Simulation summary

| Formula | Symmetry | Theory | Remark | Formation energy [eV/atom] |
|---|---|---|---|---|
| NaLiH4O2BrI | Pm | MACE-MPA-0 (machine-learned potential) | - | -1.34 |
| BaPt<sub>3</sub>Ag<sub>2</sub> | P6/mmm, #191 | PBEsol | - | -0.38 |
| SrCo2Sn2 | I4/mmm | r2SCAN+rVV10 | - | -0.12 |
| SrZn3Ga | I4mm | r2SCAN-L | doubtful: it includes the strain energy of another functional's geometry | -0.32 |
| LaCN<sub>2</sub>I | P2<sub>1</sub>/m, #11 | PBEsol | - | -1.07 |
| Al<sub>2</sub>S<sub>2</sub>Se | C2/m, #12 | rVV10 | - | -1.05 |
| HfS | F-43m | r2SCAN+rVV10 | - | -0.96 |
| HfSn<sub>2</sub>GeO<sub>8</sub> | Cmm2, #35 | RPA@r2SCAN | - | -2.32 |
| Sn<sub>2</sub>TiTe<sub>6</sub> | C2/m, #12 | HSE06 | doubtful: it includes the strain energy of another functional's geometry | -0.28 |
| RbK4F5 | C2/m | PET-MAD-S 1.6 (machine-learned potential) | - | -2.95 |
| CuAgGaBO<sub>4</sub> | I-4, #82 | RPA@r2SCAN | - | -1.53 |
| LaYNi<sub>4</sub>In<sub>2</sub> | P-6m2, #187 | PET-OMat-S (machine-learned potential) | - | -0.39 |